DFT results

- Pb4HfZrTi2O12 in Imm2, No. 44: revPBE (remark: doubtful: it includes the strain energy of another functional's geometry) enthalpy of mixing ΔH_mix from the Amm2 end members Pb2ZrTiO6 and Pb2HfTiO6 0.525 meV/atom